Calculated properties

Compound; Space group; Case; Functional; Remark; Result
wurtzite GaN; P63mc; interstitial F next to interstitial F, charge -2; r2SCAN; -; "Bader charge of Ga (mean over 2 atoms 2.9 Å from the defect's centre) 1.63 e; Bader charge of Ga (mean over 2 atoms 3.3 Å from the defect's centre) 1.67 e; Bader charge of N (mean over 2 atoms 3.5 Å from the defect's centre) -1.59 e; Bader charge of N (one atom 4.0 Å from the defect's centre) -1.63 e; Bader charge of Ga (one atom 4.1 Å from the defect's centre) 1.67 e; Bader charge of N (mean over 2 atoms 4.5 Å from the defect's centre) -1.64 e"
otherwise H-terminated Ge(001)-(2×1); -; "reaction Ga(CH3)2* + H* → GaCH3* + CH4(g) (elimination from an adsorbed fragment; the group's CH3 leaves with the other site's H) at neighbouring atoms of two dimers in one row (Ge-Ga(CH3)2 and Ge-H), surface supercell of 2.56 nm²"; HSE06-D3(BJ)//r2SCAN+rVV10; not checked against measurements; "activation barrier 1.69 eV; reverse barrier (from the adsorbed products) 1.50 eV"